Simulation summary

Compound & Space group & System & Method & Result \\
\hline
Sn$_{3}$Ge$_{4}$SeTe$_{6}$ & #8 & - & PET-MAD-S 1.6 (machine-learned potential) & enthalpy of formation -0.2 eV/atom \\
Cu2MgHfSe4 & P-3m1 & - & PBE & enthalpy of formation -0.6 eV/atom \\
TiV2NbO8 & Pm & +1% biaxial strain in the (010) plane & PBEsol & average volume per atom 17 Å³/atom \\
Bi2Sb2STe5 & Pm & - & PBE+D3(BJ) & hole effective mass m$_{h}$* harmonically averaged over directions 0.104 m_0 \\
In$_{4}$AlPAs$_{4}$ & #107 & - & PET-OMAD-S (machine-learned potential) & enthalpy of formation -0.1 eV/atom \\
Hg$_{2}$Zn$_{5}$S$_{6}$Se & #160 & (0001)-plane biaxial strain: -1.5% & WC & average volume per atom 21 Å³/atom \\
Co$_{2}$IrPd$_{2}$Si$_{5}$ & #99 & - & PBE & N(E) within ~0.2 eV of E$_{F}$ 0.577 states/eV per atom \\
TaGa$_{3}$ & #139 & - & PBEsol & softest optical mode frequency at q = 0 (negative if unstable) 84.85 cm⁻¹ \\